Computed values

pristine monoclinic HfO2(-111), surface Hf atom (bonded to 6 O, and to Cl of the adsorbate; 1.4 Å below the adsorbate-free surface's top heavy atom; one of 4 alike) beside intact adsorbed HfCl4, adsorbed at an areal density of 0.76/nm² / HSE06 ΔSCF on r2SCAN+rVV10 geometries (remark: its lab check passed, but had no case like this; partly dissociated, with a bond stretched by over 18%; its calibration, in a metal, may not carry over; less sure for a transition metal in a compound) / core-level Hf 4f7/2 binding energy (from the vacuum level of the adsorbate-free surface, calibrated to one measured line): 21.59 eV